Simulation summary

Sr2ZrSnO6 in Fm-3m, cubic by r2SCAN + SOC => valence split off energy 0.018 eV, valence spin splitting 0.00 meV, valence spin splitting coefficient α 0.00 eV Å, conduction spin splitting 0.00 meV, conduction spin splitting coefficient α 0.00 eV Å
GdRu4B4 in I41/acd, tetragonal by DFT (r2SCAN) => mean Bader basin volume (Gd) 14.8 Å³, mean Bader basin volume (Ru) 14.6 Å³, mean Bader basin volume (B) 7.9 Å³